- orthorhombic CsFe2S3 (space group Cmcm, orthorhombic): r²SCAN+rVV10 shifted to the HSE06 gap theoretical E_onset − Eg 0.03 eV, absorption threshold for vertical transitions at α = 10 μm⁻¹ 2.61 eV, optical absorption coefficient for vertical transitions at a wavelength of 589 nm 0.00 per μm, ideal PCE at 0.5 μm absorber thickness (direct transitions only) 12.3 %
- tetragonal Co2PdPt3 (space group P4/mmm, tetragonal): r²SCAN ε′(633 nm) -15, imaginary relative permittivity (2nk) at 633 nm 25
- CeRePO (space group P4/nmm): HSE max. abs. magnetic moment per Ce atom (within atomic spheres) 0.89 μ_B
- orthorhombic MnPd3Pt (space group Cmcm, orthorhombic): r²SCAN mean Bader charge on manganese atoms 0.97 e, mean Bader charge on palladium atoms -0.22 e, mean Bader charge on platinum atoms -0.33 e
- tetragonal Ca2GaZn (space group P4/mmm, tetragonal): r²SCAN spectral width of the hyperbolic regime 0.00 eV, mean imaginary part of the interband dielectric function from 800 to 2500 nm 32
- triclinic Fe4IrNi7 (space group P-1, triclinic): r²SCAN enthalpy of formation -0.1 eV/atom
- PrRh3B (space group Pm-3m): r²SCAN n(Pr 5d) per atom summed over filled states 2.1, occupied Pr 5d band center relative to the Fermi level -2.64 eV, n(Rh 4d) per atom summed over filled states 8.3, occupied Rh 4d band center relative to the Fermi level -2.38 eV, n(B 2p) per atom summed over filled states 2.4, occupied B 2p band center relative to the Fermi level -4.10 eV
- Sc2OSe2 (space group C2/m): r²SCAN G 37.5 GPa, Young's modulus 94.8 GPa, transverse contraction ratio 0.27, density 4.32 g/cm^3, bulk modulus B 64.8 GPa, universal elastic anisotropy (AU) 0.61